Calculated properties

formula, symmetry, system, functional, remark, result
Sb3O4Br, P4/mmm, -, PBEsol+D3, -, shear modulus (Hill average) 45.19 GPa; Young's modulus (Hill average) 115.1 GPa; elastic constant C11 166.5 GPa; elastic constant C12 104.3 GPa; elastic constant C13 43.73 GPa
PtS2Cl6, P-1, 4 GPa, HSE06+D3(BJ), without LO-TO splitting, top optical phonon 534 cm-1
ordered Cd0.6Hg0.4Se, I-4m2, +1% axial strain in the [100] direction, PBEsol, -, volume 28.5 Å³/atom
L12 Rh3Ta, -, shear strain of +4.5% between the [110] and [001] directions, HSE06, without LO-TO splitting, top optical phonon 266 cm-1